tetragonal strontium manganese palladium germanide (Sr2MnPd3Ge4) in P-4m2 was studied in r²SCAN, where its net spin moment equals 0.36 μ_B/atom.
Within r²SCAN, RhHf3S6 in R-3 is found to have a formation energy per atom of -1.54 eV per atom.
Within r2SCAN+U, triclinic francium cerium bromide (FrCe2Br8) in P-1 is found to have a per-atom electron population of the occupied Ce(5d) states of 1.9, a per-atom electron population of the occupied Ce(4f) states of 1.0, an occupied Ce 4f band center relative to the valence band maximum of -0.62 eV, a per-atom electron population of the occupied Br(4p) states of 5.3 and an occupied Br 4p band center relative to the valence band maximum of -1.74 eV.
tetragonal ordered PdIn0.2Al0.8 in P4/mmm was studied in r²SCAN, where its ε_2 at 0.5 eV excluding the intraband (Drude) term equals 13, its ε_2 at 0.75 eV excluding the intraband (Drude) term equals 20, its ε_2 at 1 eV excluding the intraband (Drude) term equals 5.6, its ε_2 at 1.25 eV excluding the intraband (Drude) term equals 2.8, its ε_2 at 1.5 eV excluding the intraband (Drude) term equals 1.9 and its ε_2 at 2 eV excluding the intraband (Drude) term equals 1.7.